DFT results

Q: What does r²SCAN give for a F dopant on an O site (FO) (next to 4 Mg and 2 Ni) in orthorhombic NiMgO₂ (Pmmm) (1 in 24)?
A: The substitution energy E_sub is 1.1 eV.

Task: estimate the r²SCAN+D3(BJ)-ATM result for a S dopant on a F site (SF) (3-fold site) in beta2-ThNa₂F₆ (1 in 18).
Answer: substitution energy E_sub 5.6 eV